First-principles data

At the transition-state theory on rev-vdW-DF2//r2SCAN+rVV10 level, the reaction Si-H* + NiCp2 → Si-Ni(C5H5)* + CpH (NiCp2 = bis(cyclopentadienyl)nickel) on Si(100)-2×1:H, with a single H on every dimer atom (10 Pa gas pressure, 1.18 nm² cell) (remark: this method missed its lab check on sticking probabilities; a spin crossing wasn't calculated; its electronic state is in doubt) shows a log10 of net reaction events per site per second at 150 °C, disregarding competing reactions of -4.6, a log10 of net reaction events per site per second at 250 °C, disregarding competing reactions of -3.9, a log10 of net reaction events per site per second at 350 °C, disregarding competing reactions of -3.3 and a log10 of net reaction events per site per second at 450 °C, disregarding competing reactions of -3.0. According to optB88-vdW//r2SCAN+rVV10, MoO2Cl2 adsorbed on a full inhibitor layer of acetic acid (bound by AcOH → C2H3O2* + ½ H2; 5.2 per nm²), less one molecule per cell, on bare cubic TaN(100), distorted (1.54 nm² surface unit cell) (remark: not checked against measurements; its electronic state is in doubt; the ideal slab's distortion is peculiar to this cell) has an energy change on adsorption of the intact molecule (negative if bound) of -3.92 eV. According to transition-state theory on optB88-vdW//r2SCAN+rVV10, MoO2Cl2 adsorbed on a full inhibitor layer of butanethiol (bound by BuSH → C4H9S* + ½ H2; 5.0 per nm²), less one molecule per cell, on Mo(110), with half a layer of O in threefold hollows (2×1) (1.82 nm² cell) (remark: not checked against measurements; the reference layer relaxed to a lower form; with estimated vibrations) has an Arrhenius E_des for intact molecular desorption at 400 °C of 0.60 eV, a log10 of the rate coefficient for molecular desorption in s⁻¹ at 250 °C of 10.7, a log10 of the rate coefficient for molecular desorption in s⁻¹ at 400 °C of 12.0 and a log10 of the rate coefficient for molecular desorption in s⁻¹ at 550 °C of 12.8. According to r2SCAN+rVV10, dicarbonyl(cyclopentadienyl)cobalt adsorbed on a full inhibitor layer of acetic acid (bound by AcOH → C2H3O2* + ½ H2; 6.7 per nm²), less one molecule per cell, on bare Cu(111) slab (1.48 nm² surface unit cell) (remark: not checked against measurements) has an energy change on adsorption of the intact molecule (negative if bound) of -0.69 eV. At the transition-state theory on r2SCAN+rVV10 level, the reaction WCl4* + H2 → WHCl3* + HCl on O-WCl4*-bearing amorphous SiO2 surface with 4.1 OH per nm², made by O-H* + WCl5 → O-WCl4* + HCl (10 Pa gas pressure, 1.45 nm² cell) (remark: not checked against measurements; one patch of a glass that a learned potential made; the precursor's own reaction is doubtful; the saddle may be that of another motion; the slab has a lower form) shows a log10 of net reaction events per site per second at 150 °C, disregarding competing reactions of -9.4, a log10 of net reaction events per site per second at 250 °C, disregarding competing reactions of -6.6, a log10 of net reaction events per site per second at 350 °C, disregarding competing reactions of -4.7 and a log10 of net reaction events per site per second at 450 °C, disregarding competing reactions of -3.4. According to rev-vdW-DF2//r2SCAN+rVV10, the reaction Hf(NMe2)4 → Hf(NMe2)3* + NMe2* (Hf(NMe2)4 = tetrakis(dimethylamido)hafnium) at a full inhibitor layer of 1-hexene (bound by BuCHCH2 → C6H11* + ½ H2; 3.4 per nm²), less one molecule per cell, on bare W(110) slab (1.48 nm² surface unit cell) (remark: not checked against measurements) has a transition-state energy relative to the separated reactants of 1.13 eV, an activation barrier relative to the adsorbed state of 1.92 eV, an inhibitor-induced shift in transition-state energy (inhibited minus uninhibited surface, each at its best site) of 4.13 eV and a reaction energy before product desorption, relative to the separated reactants of 0.92 eV. At the r2SCAN+rVV10 level, tetrakis(ethylmethylamido)hafnium adsorbed on bare Co(0001) slab (1.47 nm² surface unit cell) shows a shortest Hf–Co distance between the molecule and the surface (Hf in the molecule, Co in the surface) of 2.62 Å, a shortest N–Co distance between the molecule and the surface (N in the molecule, Co in the surface) of 2.08 Å, a max. Δd/d0 of the molecule's Hf-N bonds on adsorption of 9 % and a total Bader charge of the adsorbed molecule of 0.00 e. At the transition-state theory on rev-vdW-DF2//r2SCAN+rVV10 level, H2 adsorbed on Cu2O(100) with 5.6 bridging OH per nm² (a model of copper's native oxide), carrying the product of Mo(cht)(CO)3 → Mo(cht)(CO)2* + CO (1.43 nm² surface unit cell) (remark: not checked against measurements; the reference surface relaxed to a lower form) shows an Arrhenius E_des for intact molecular desorption at 250 °C of 0.00 eV, a log10 of the rate coefficient for molecular desorption in s⁻¹ at 150 °C of 12.6, a log10 of the rate coefficient for molecular desorption in s⁻¹ at 250 °C of 12.6, a log10 of the rate coefficient for molecular desorption in s⁻¹ at 350 °C of 12.6 and a log10 of the rate coefficient for molecular desorption in s⁻¹ at 450 °C of 12.6. According to r2SCAN+rVV10, the reaction Ru(acac)(CO)2* + H2 → RuH(CO)2* + Hacac on hydroxylated monoclinic ZrO2(-111), with 4.5 bridging OH per nm², carrying the product of Ru(acac)2(CO)2 → Ru(acac)(CO)2* + acac* (1.33 nm² surface unit cell) (remark: the precursor's own reaction is doubtful) has a ruthenium–oxygen distance in the transition state for the longer of the two such bonds broken in the reaction of 3.14 Å, a lower bound on the imaginary frequency of the transition state of 314 cm-1 and a ZPE contribution to the energy of the transition state measured from the separated reactants of 0.12 eV. According to transition-state theory on rev-vdW-DF2//r2SCAN+rVV10, H2 adsorbed on disordered RuO2 layer on Ru(0001), with 3.8 OH per nm² (a model of ruthenium's native oxide), carrying the product of O-H* + MoO2Br2 → O-MoO2Br* + HBr (10 Pa gas pressure, 1.57 nm² cell) (remark: not checked against measurements; its electronic state is in doubt; one patch of a glass that a learned potential made) has a log10 of the equilibrium fractional coverage by the intact molecule at 250 °C, ignoring reactions of -7.5. At the transition-state theory on rev-vdW-DF2//r2SCAN+rVV10 level, the reaction C6H6N* + H* → aniline at a full inhibitor layer of aniline (bound by aniline + NH2* → C6H6N* + NH3; 3.8 per nm²) on aminated (001) surface of monoclinic HfO2 with bridging NH2 and OH densities of 3.8 and 3.8 nm⁻², respectively (1.06 nm² surface unit cell) (remark: r2SCAN+rVV10 missed its lab check on layers' densities and losses; the slab has a lower form) shows a log10 of net reaction events per site per second at 150 °C, disregarding competing reactions of 1.6, a log10 of net reaction events per site per second at 250 °C, disregarding competing reactions of 4.7, a log10 of net reaction events per site per second at 350 °C, disregarding competing reactions of 6.8 and a log10 of net reaction events per site per second at 450 °C, disregarding competing reactions of 8.2. According to r2SCAN+rVV10, the reaction MoCl5 → MoCl4* + Cl* at a full inhibitor layer of aniline (bound by aniline → C6H6N* + ½ H2; 3.0 per nm²), less one molecule per cell, on bare Rh(111) (0.99 nm² cell) (remark: other bonds change too; r2SCAN+rVV10's magnetism here may be an artefact; the inhibitors move aside, over an unknown barrier) has a Bader net atomic charge of the reacting Mo at the saddle point of 1.52 e and a Bader net atomic charge of the reacting Cl at the saddle point of -0.48 e. At the transition-state theory on rev-vdW-DF2//r2SCAN+rVV10 level, the reaction Ru(acac)2(CO)2 → RuC12H14O6* (in which the surface's Si-N bond parts; Ru(acac)2(CO)2 = bis(acetylacetonato)dicarbonylruthenium) on NH2/NH-terminated amorphous Si3N4 (4.3 NH2/nm², 4.3 NH/nm²) (10 Pa gas pressure, 2.33 nm² cell) (remark: this method missed its lab check on sticking probabilities; its edge-sharing tetrahedra may be unusually reactive; one patch of a glass that a learned potential made; the slab has a lower form) shows an Arrhenius activation energy Ea with the adsorbed state as initial state, T = 250 °C of 1.34 eV, a log k (base 10, k in s⁻¹) for the surface reaction from the adsorbed state at 250 °C of -1.9, a log10 kr (reverse reaction, kr in s⁻¹) at 250 °C of 1.1 and a log10 of the one-way (forward) rate per site in s⁻¹ at 250 °C, with no reverse reaction of -10.1. At the transition-state theory on HSE06-D3(BJ)//r2SCAN+rVV10 level, the reaction [C4H9S]* + Ru(EtCp)2 → EtCp* + [C4H9S]Ru(EtCp) (Ru(EtCp)2 = bis(ethylcyclopentadienyl)ruthenium) at a full inhibitor layer of butanethiol (bound by BuSH + OH* → C4H9S* + H2O; 5.5 per nm²), less one molecule per cell, on hydroxylated wz-ZnO(0001) slab with a bridging OH surface density of 5.6 nm⁻² (10 Pa gas pressure, 1.44 nm² cell) (remark: not checked against measurements; from a constrained structure, not a true saddle; the final products' energy is unknown; the polar slab has an unscreened field; with estimated vibrations) shows a log10 of net reaction events per site per second at 150 °C, disregarding competing reactions of -61.1, a log10 of net reaction events per site per second at 250 °C, disregarding competing reactions of -49.7 and a log10 of net reaction events per site per second at 350 °C, disregarding competing reactions of -42.0. At the r2SCAN+rVV10 level, tetrakis(ethylmethylamido)hafnium adsorbed on a-Al2O3 surface covered with fluorine at 7.2 atoms/nm² (2.22 nm² surface unit cell) (remark: not checked against measurements; includes a rearrangement of the surface; one patch of a glass that a learned potential made; the slab has a lower form) shows an energy change on adsorption of the intact molecule (negative if bound) of -3.14 eV. According to HSE06-D3(BJ)//r2SCAN+rVV10, the reaction Ru(PhEt)(Et-chd) → Ru(PhEt)* + Et-chd (Ru(PhEt)(Et-chd) = (1-ethyl-1,4-cyclohexadiene)(ethylbenzene)ruthenium) on fully H-covered 4H-SiC(0001) with one adatom on each top Si site (0.98 nm² surface unit cell) (remark: not checked against measurements; on the hexagonally stacked one of this polytype's two terraces) has a reaction energy before product desorption, relative to the separated reactants of -0.27 eV, a ΔE_rxn (separated reactants → separated products) of 0.30 eV and an E_des of the gaseous product of 0.57 eV. According to transition-state theory on r2SCAN+rVV10 (no better than guessing on published processes), the initial uptake of tetrakis(dimethylamido)hafnium with no inhibitor on bare W(110) versus amorphous HfO2 with 6.7 F per nm² (precursor at 10 Pa) (remark: this method missed its lab check on sticking probabilities; first steps on ideal surfaces, not a film's selectivity; one patch of a glass that a learned potential made; the slab has a lower form; this approach missed its lab check on selectivity; uptake on W(110) may be too high; uptake on fluorinated HfO2 may be too high) has a log10 relative uptake rate of W(110) with respect to the fluorinated surface of HfO2 at 150 °C of 0.0, a log10 relative uptake rate of W(110) with respect to the fluorinated surface of HfO2 at 250 °C of 0.0 and a log10 relative uptake rate of W(110) with respect to the fluorinated surface of HfO2 at 350 °C of 0.0. At the transition-state theory on optB88-vdW//r2SCAN+rVV10 level, H2O adsorbed on a full inhibitor layer of 3-hexyne (bound by hexyne + H* → C6H11*; 2.8 per nm²) on wurtzite CoO(0001) with 5.7 bridging OH per nm² (a model of native cobalt oxide) (10 Pa gas pressure, 1.40 nm² cell) (remark: r2SCAN+rVV10 missed its lab check on layers' densities and losses; includes a rearrangement of the surface; this method nearly closes the oxide's gap) shows a log10 of the equilibrium fractional coverage by the intact molecule at 250 °C, ignoring reactions of -5.7. According to HSE06-D3(BJ)//r2SCAN+rVV10, the reaction O-[C3H9Si]* + HfCl4 → O-HfCl3* + [C3H9Si]Cl at a full inhibitor layer of (dimethylamino)trimethylsilane (bound by SiMe3(NMe2) + H* → SiC3H9* + C2H7N; 2.3 per nm²), less one molecule per cell, on hydroxylated rutile SnO2(110), with 4.7 terminal OH and 4.7 bridging OH per nm² (1.29 nm² cell) (remark: not checked against measurements; from a constrained structure, not a true saddle; sensitive to the slab's thickness) has a transition-state energy relative to the separated reactants of 0.45 eV and an activation barrier relative to the adsorbed state of 2.52 eV. According to transition-state theory on rev-vdW-DF2//r2SCAN+rVV10, the reaction [C6H6N]* + HfCl4 → Cl* + [C6H6N]HfCl3 at a full inhibitor layer of aniline (bound by aniline → C6H6N* + ½ H2; 4.3 per nm²), less one molecule per cell, on clean NiAl(110) surface (10 Pa gas pressure, 0.92 nm² cell) (remark: not checked against measurements; from a constrained structure, not a true saddle; with estimated vibrations) has a log10 of net reaction events per site per second at 150 °C, disregarding competing reactions of -0.3, a log10 of net reaction events per site per second at 250 °C, disregarding competing reactions of -0.3 and a log10 of net reaction events per site per second at 350 °C, disregarding competing reactions of -0.2. At the transition-state theory on optB88-vdW//r2SCAN+rVV10 level, the reaction C8H10N* + H2O → PhNMe2 + OH* at a full inhibitor layer of N,N-dimethylaniline (bound by PhNMe2 → C8H10N* + ½ H2; 1.9 per nm²) on bare Ru(0001) (1.57 nm² cell, gas at 10 Pa) (remark: r2SCAN+rVV10 missed its lab check on layers' densities and losses; a higher saddle may lie on the way; the loss may only thin the layer) shows a log10 of net reaction events per site per second at 150 °C, disregarding competing reactions of -7.0, a log10 of net reaction events per site per second at 250 °C, disregarding competing reactions of -5.6, a log10 of net reaction events per site per second at 350 °C, disregarding competing reactions of -4.7 and a log10 of net reaction events per site per second at 450 °C, disregarding competing reactions of -3.9. According to rev-vdW-DF2//r2SCAN+rVV10, the reaction RuCpEt(CO)2 → Ru(C5H5)Et(CO)* + CO* (RuCpEt(CO)2 = dicarbonyl(cyclopentadienyl)(ethyl)ruthenium) at a full inhibitor layer of acetic acid (bound by AcOH → C2H3O2* + ½ H2; 5.6 per nm²), less one molecule per cell, on clean TiN(100) surface (1.78 nm² surface unit cell) (remark: not checked against measurements) has a transition-state energy relative to the separated reactants of 0.92 eV, an activation barrier relative to the adsorbed state of 1.95 eV, an inhibitor-induced shift in transition-state energy (inhibited minus uninhibited surface, each at its best site) of 1.11 eV and a reaction energy before product desorption, relative to the separated reactants of 0.71 eV. According to transition-state theory on r2SCAN+rVV10 (no better than guessing on published processes), the initial uptake of tris(acetylacetonato)ruthenium with no inhibitor on disordered RuO2 layer on Ru(0001), with 3.8 OH per nm² (a model of ruthenium's native oxide) versus amorphous Si3N4 with 4.3 NH2 and 4.3 NH per nm² (partial pressure of the precursor: 10 Pa) (remark: this method missed its lab check on sticking probabilities; first steps on ideal surfaces, not a film's selectivity; one patch of a glass that a learned potential made; the slab has a lower form; this approach missed its lab check on selectivity; uptake on oxidised Ru may be too low) has a log₁₀(r(oxidised Ru)/r(Si3N4)), T = 250 °C of 9.3 and a log₁₀(r(oxidised Ru)/r(Si3N4)), T = 350 °C of 7.7. According to r2SCAN+rVV10, bis(ethylbenzene)molybdenum adsorbed on bare TiSi2(001) in the C54 phase (1.57 nm² surface unit cell) (remark: the adsorbed molecule has a nearly broken bond; the slab has a lower form) has a dipole moment change per cell upon adsorption (positive end outward = positive) of 0.70 e Å, an adsorption-induced change in work function, ΔW of -0.83 eV, a ZPE correction to E_ads of -0.06 eV and a harmonic-limit adsorption entropy at 250 °C, 1 bar of -228 J/(mol K). At the transition-state theory on r2SCAN+rVV10 level, the reaction Ru(tmm)(CO)3 → Ru(tmm)(CO)2* + CO* (Ru(tmm)(CO)3 = tricarbonyl(trimethylenemethane)ruthenium) at a full inhibitor layer of butanethiol (bound by BuSH → C4H9S* + H*; 2.5 per nm²), less one molecule per cell, on clean TiC(100) surface (10 Pa gas pressure, 1.21 nm² cell) (remark: not checked against measurements; the product can fall back, so it assumes a further step that takes 1 s; with estimated vibrations) shows a log10 of net reaction events per site per second at 150 °C, disregarding competing reactions of -12.1, a log10 of net reaction events per site per second at 250 °C, disregarding competing reactions of -10.4 and a log10 of net reaction events per site per second at 350 °C, disregarding competing reactions of -11.0. According to transition-state theory on r2SCAN+rVV10, H2O adsorbed on a full inhibitor layer of ethanol (bound by EtOH + OH* → C2H5O* + H2O; 4.7 per nm²) on amorphous Ta2O5 with 4.7 OH per 100 Å² of surface (1.27 nm² surface unit cell) (remark: this method missed its lab check on layers' densities and losses; one patch of a glass that a learned potential made; the slab has a lower form) has an Arrhenius E_des for intact molecular desorption at 250 °C of 0.59 eV, a log10 of the prefactor of molecular desorption in s⁻¹ at 250 °C of 16.4, a log10 of the rate coefficient for molecular desorption in s⁻¹ at 150 °C of 9.3, a log10 of the rate coefficient for molecular desorption in s⁻¹ at 250 °C of 10.7, a log10 of the rate coefficient for molecular desorption in s⁻¹ at 350 °C of 11.6 and a log10 of the rate coefficient for molecular desorption in s⁻¹ at 450 °C of 12.2. At the r2SCAN+rVV10 level, the reaction Ge-H* + Hf(NMe2)4 → Ge-Hf(NMe2)3* + HNMe2 (Hf(NMe2)4 = tetrakis(dimethylamido)hafnium) on Si0.5Ge0.5(100) surface in which each Si–Ge dimer has OH on Si and H on Ge, with the OH alternating between the two sides of the row (1.22 nm² surface unit cell) (remark: one random arrangement of the alloy) shows a length of the new Hf-Ge bond in the product of 2.76 Å.